{"compound": "Cd4HgTe5", "space_group": "I-4", "system": "(210) slab", "method": "r2SCAN", "surface energy γ [J m-2]": 0.25}
{"compound": "Na4Ba3P4", "space_group": "Immm", "method": "HSE06 with spin-orbit coupling", "DOS effective mass of electrons in the n region [m₀]": 1.43, "computed smallest vertical gap relative to the band gap Eg [eV]": 0.13}